{"formula": "ordered Ge₀.₅Si₂.₅N₄", "sg": "I4̄", "case": "neutral Ge_Si center (site 2 of 2), 28 atoms per supercell, pure elements as reference", "xc": "PBE", "remark": "doubtful: it includes the strain energy of another functional's geometry", "defect formation energy [eV]": 2.4}
{"formula": "PbSnI₄", "sg": "P2/m", "case": "freestanding sheet, 3-layer", "xc": "PBE+D3(BJ)", "cleavage energy [J/m2]": 0.2}
{"formula": "NbAs", "sg": "I41md", "case": "(100) surface, 6.9 Å film", "xc": "PBEsol", "surface energy [J/m2]": 2.5}
{"formula": "B2 RuAl", "case": "(110) surface plane, 12.5 Å thick layer", "xc": "LDA", "mean distance to the nearest neighbour [Å]": 2.548, "distance between the film's outermost nuclei [Å]": 10.44, "shortest distance between two atoms [Å]": 2.541}
{"formula": "WTi₃Si₄", "sg": "Pmm2", "case": "Sc_Ti center (site 1 of 3), 1 of 12 replaced", "xc": "r2SCAN+rVV10", "remark": "doubtful: it includes the strain energy of another functional's geometry", "substitution energy [eV]": 0.5}
{"formula": "HgZnTe2", "sg": "P-4m2", "xc": "r2SCAN", "volume [Å³/atom]": 32}
{"formula": "ordered Hf₀.₂₅Zr₀.₅Ti₀.₂₅O₂", "sg": "I4̄2m", "xc": "r2SCAN+rVV10", "energy of formation [eV/atom]": -3.8}
{"formula": "TiPtSi₂", "sg": "Pmc2₁", "xc": "PET-OMat-S (machine-learned potential)", "volume [Å³/atom]": 15}
{"formula": "CdMnSeTe", "sg": "Cm", "xc": "PBEsol", "lattice constant a [Å]": 7.397, "lattice constant b [Å]": 4.348, "lattice constant c [Å]": 7.526}
{"formula": "ordered In₀.₆Ga₀.₄As₀.₂Sb₀.₈", "sg": "R3m", "xc": "PBEsol", "lattice constant a [Å]": 4.440, "lattice constant c [Å]": 54.53}
{"formula": "C15 LaIr₂", "case": "Ca_La center, 1 of 8 replaced", "xc": "PBEsol", "lattice constant a [Å]": 7.626, "mean distance from the doped site to its 16 nearest neighbours [Å]": 3.178, "change in volume per atom [%]": -0.557}
{"formula": "Ti₃TaAl₈", "sg": "Imm2", "case": "neutral v_Ti center (site 2 of 3), 24-atom host supercell", "xc": "PBEsol", "density of states within about 0.4 eV of the Fermi level [states/eV per atom]": 0.453}